TiAl3 in #139, S at a vacancy trap on the Ti sublattice, S next to 3 Ti and 9 Al, one Al atom moved from its own site to a site of Ti
functional: PBEsol on rescaled r²SCAN geometries
remark: not checked against measurements
interstitial S–vacancy binding energy without zero-point correction (positive = attractive): 2.59 eV
S–vacancy binding energy (relative to interstitial S, positive for attraction, with r2SCAN ZPE correction): 2.62 eV

RhSi in #62, S at a vacancy trap on the Rh sublattice, S next to 4 Si and 1 Rh
functional: RPBE on rescaled r²SCAN geometries
remark: not checked against measurements
interstitial S–vacancy binding energy without zero-point correction (positive = attractive): 3.28 eV
S–vacancy binding energy (relative to interstitial S, positive for attraction, with r2SCAN ZPE correction): 3.31 eV